Calculated properties

Zr2Cu2GeSiSb2 (space group P-4m2), neutral Si vacancy, 32-atom cell, from the pure elements | DFT (LDA) (remark: doubtful: it includes the strain energy of another functional's geometry) | defect formation energy: 1.83 eV
Mg3Ru2PtSn3 (space group #189), (10-10) face, t_film = 6.5 Å | BEEF-vdW | WF: 4.47 eV
Sc8Ir2CuAu3In2 (space group Pm) | DFT-PBEsol | D(E) averaged from about 0.4 eV below to about 0.4 eV above E_F: 0.653 states/eV per atom | max. Γ phonon freq. (computed cell): 263.5 cm^-1 | mixing energy relative to Sc4IrCu2In and Sc4IrAu2In in the R-3m structure: 0.936 meV/atom
karrooite (MgTi2O5), tantalum substituting for titanium (Ta_{Ti}), 1-in-12 replacement | optPBE-vdW (remark: doubtful: it includes the strain energy of another functional's geometry) | substitution energy: 1.01 eV
NiSi2 (space group #225), magnesium substituting for silicon (Mg_{Si}), 1-in-32 replacement | DFT (r2SCAN) | a-axis lattice constant: 5.391 Å | mean dopant-site bond length (CN = 4): 2.458 Å | volume change per atom: 0.650 %
Cs4Ta3BiO12 (space group Im-3m) | OFR2 | D(E) averaged from about 0.4 eV below to about 0.4 eV above E_F: 0.561 states/eV per atom
BeZnTe2 (space group Pna21), (010) surface, 8.2 Å film | hybrid DFT (HSE06) | E_vac − E_VBM: 5.96 eV
VCo4Ga3 (space group #139), (100) face, t_film = 6.0 Å | MACE-MPA-0 (machine-learned potential) | surface energy: 1.64 J m-2
Ag4GeSb3 (space group #221) | DFT (r2SCAN) | formation energy from the elements: 0.28 eV per atom
Y2Pd4GaSn3 (space group #115) | DFT (r2SCAN) | D(E) averaged from about 0.4 eV below to about 0.4 eV above E_F: 0.470 states/eV per atom
B20 RuGe (space group #198) | hybrid DFT (HSE06) | a-axis lattice constant: 4.827 Å | ρ_calc: 10.26 g/cm^3 | mean nearest-neighbor separation: 2.437 Å | mean interatomic distance between germanium and its 13 nearest neighbouring atoms: 2.783 Å; vs experiment: a = 4.846 Å (FeSi type, x-ray diffraction)
HfGeO4 (space group #14) | DFT-PBEsol | calculated band-gap energy: 2.61 eV